{"formula": "hexagonal Mg3BN3", "sg": "No. 194", "case": "neutral missing Mg atom, Mg-rich chemical potentials", "xc": "r2SCAN meta-GGA", "formation energy [eV]": 5.12}
{"formula": "cubic Pr4OsAg", "sg": "No. 216", "xc": "r2SCAN+rVV10", "volume [Å³/atom]": 28.2}
{"formula": "cubic Bi4Ge3O12", "sg": "No. 220", "xc": "r2SCANh", "formation energy [eV/atom]": -1.59}
{"formula": "tetragonal Cd2AsBr", "sg": "No. 122", "xc": "r2SCAN+rVV10", "volume [Å³/atom]": 30.6}
{"formula": "half-Heusler YNiBi", "case": "(110) slab, spin-paired calculation", "xc": "r2SCAN+rVV10", "surface energy [J/m2]": 1.41}
{"formula": "La2BiO2", "sg": "I4/mmm", "xc": "r2SCAN meta-GGA", "magnetic moment [μB/atom]": 0.00}
{"formula": "orthorhombic BaGd2NiO5", "sg": "No. 71", "xc": "r2SCAN meta-GGA", "formation energy [eV/atom]": -2.99}
{"formula": "monoclinic Tl2Cu2Hf3Se8", "sg": "No. 12", "xc": "HSE06 with spin-orbit coupling where it matters, averaged at 300 K, over all directions", "mean hole mass in HSE06 [mₑ]": 0.46}
{"formula": "tetragonal Ca2Pd5As2", "sg": "No. 123", "xc": "r2SCAN meta-GGA", "volume [Å³/atom]": 18.0}
{"formula": "Cs3AcF6", "sg": "P21/c", "xc": "DD-r2SCANH with spin-orbit coupling", "calculated band gap [eV]": 10.38}
{"formula": "cubic Fe13Pb3", "sg": "No. 221", "xc": "r2SCAN meta-GGA", "bulk modulus [GPa]": 125}
{"formula": "monoclinic BiTeS", "sg": "No. 14", "xc": "r2SCAN+rVV10", "shear modulus [GPa]": 17, "Young's modulus [GPa]": 43}
{"formula": "monoclinic Pb3Mo15Se19", "sg": "No. 11", "xc": "r2SCAN meta-GGA", "volume [Å³/atom]": 23.1}
{"formula": "orthorhombic BaErAuTe3", "sg": "No. 63", "xc": "r2SCAN+rVV10", "formation energy [eV/atom]": -1.43}
{"formula": "cubic Ti2Ni21B6", "sg": "No. 225", "xc": "r2SCAN meta-GGA", "remark": "the magnetic order is undecided", "magnetic moment [μB/atom]": 0.02}
{"formula": "hexagonal V2GaC", "sg": "No. 194", "case": "(10-11) slab", "xc": "r2SCAN meta-GGA", "surface energy [J/m2]": 2.34}
{"formula": "triclinic CdIn3AsTe4", "sg": "No. 1", "xc": "r2SCAN+rVV10", "bulk modulus [GPa]": 33}
{"formula": "Zr3Zn5", "sg": "Cmcm", "xc": "r2SCAN+rVV10", "magnetic moment [μB/atom]": 0.00}
{"formula": "monoclinic P4O8", "sg": "No. 15", "xc": "r2SCAN+rVV10", "depth of the self-trapped hole's level [eV]": 2.43, "hole self-trapping energy [eV]": 0.646}
{"formula": "Pt2Ge3", "sg": "Pnma", "xc": "r2SCAN+rVV10", "density [g/cm³]": 11.59, "energy above competing phases [meV/atom]": -21, "cohesive energy [eV/atom]": 5.28, "states at Fermi level [per eV per atom]": 0.21}
{"formula": "orthorhombic RbIn3O5", "sg": "No. 62", "xc": "r2SCAN meta-GGA", "volume [Å³/atom]": 15.2}
{"formula": "monoclinic Ag8PdGa7O16", "sg": "No. 12", "xc": "HSE06 hybrid DFT", "calculated band gap [eV]": 1.49}
{"formula": "orthorhombic MgIrO4", "sg": "No. 65", "xc": "PBE0", "magnetic moment [μB/atom]": 0.17}
{"formula": "PtTe2", "sg": "P-3m1", "xc": "vdW-DF3-opt2", "barrier to sliding [meV/Å²]": 11.85, "barrier to sliding, at the harder gap if there are two [meV/Å²]": 11.85}
{"formula": "Y2Ga3Ge", "sg": "Pmm2", "xc": "r2SCAN+rVV10", "formation energy [eV/atom]": -0.78}
{"formula": "GeSb2Se4", "sg": "R-3m", "xc": "HSE06 hybrid DFT", "calculated band gap [eV]": 0.19}
{"formula": "laitakarite (Bi4Se2S)", "xc": "r2SCAN+D4", "volume [Å³/atom]": 30.2}
{"formula": "orthorhombic Sc12Cu5In", "sg": "No. 71", "xc": "r2SCAN meta-GGA", "mean energy of a set of vacancies [eV]": 1.30}
{"formula": "rhombohedral Ca4ZnO5", "sg": "No. 166", "xc": "HSE06 hybrid DFT", "calculated band gap [eV]": 4.90}
{"formula": "tetragonal NbO(PO4)", "xc": "r2SCAN meta-GGA", "shear modulus [GPa]": 59, "Young's modulus [GPa]": 134}
{"formula": "tetragonal HfTiSi", "sg": "No. 139", "case": "spin-paired calculation", "xc": "r2SCAN meta-GGA", "formation energy [eV/atom]": -0.76}
{"formula": "monoclinic YWN3", "sg": "No. 15", "xc": "r2SCAN meta-GGA", "energy of the cheapest swap of two unlike atoms [eV]": 3.76}